Computed values

Task: estimate the DFT-r2SCAN result for Hf₃Rh₂In₃ in #189.
Answer: bulk resistivity at room temperature 28.0 uOhm cm

Task: estimate the DFT-r2SCAN result for DyPdIn in P-62m.
Answer: bulk resistivity at room temperature 55.0 uOhm cm

Task: estimate the DFT-r2SCAN result for LaNiP in #194.
Answer: bulk resistivity at room temperature 68.0 uOhm cm

Task: estimate the DFT-r2SCAN result for Y₂Mg₂Ru in #139.
Answer: bulk resistivity at room temperature 12.0 uOhm cm

Q: What does PBEsol+SOC give for Hf2Zn in I4/mmm?
A: The bulk resistivity at room temperature is 33.0 uOhm cm.

Q: What does PBEsol+SOC give for C15 TaV₂?
A: The bulk resistivity at room temperature is 73.0 uOhm cm.

Task: estimate the DFT-r2SCAN result for Heusler Ru₂TiGa.
Answer: bulk resistivity at room temperature 25.0 uOhm cm

Task: estimate the PBEsol+SOC result for Ti₃TaAl₂C₂ in #156.
Answer: bulk resistivity at room temperature 20.0 uOhm cm

Task: estimate the DFT-r2SCAN result for Mo₃P in #121.
Answer: bulk resistivity at room temperature 150.0 uOhm cm

Task: estimate the PBEsol+SOC result for YZnSn in #194.
Answer: bulk resistivity at room temperature 23.0 uOhm cm

Task: estimate the PBEsol+SOC result for D022 HfGa₃ in #139.
Answer: bulk resistivity at room temperature 12.0 uOhm cm

Task: estimate the DFT-r2SCAN result for HfCuSn in P63mc.
Answer: bulk resistivity at room temperature 32.0 uOhm cm

Q: What does PBEsol+SOC give for beta-Ta₂N?
A: The bulk resistivity at room temperature is 29.0 uOhm cm.
Measurements on Ta2N (phase not stated) find a resistivity of 263 μΩ cm (293 K).

Task: estimate the DFT-r2SCAN result for body-centered cubic K.
Answer: bulk resistivity at room temperature 3.4 uOhm cm
Experiment gives it a resistivity of 7.14 μΩ cm (298 K).

Q: What does DFT-PBEsol give for Co₂Pt₃Cu in #123?
A: The bulk resistivity at room temperature is 4.9 uOhm cm.

Task: estimate the DFT-r2SCAN result for Y3Pd5 in Cmcm.
Answer: bulk resistivity at room temperature 22.0 uOhm cm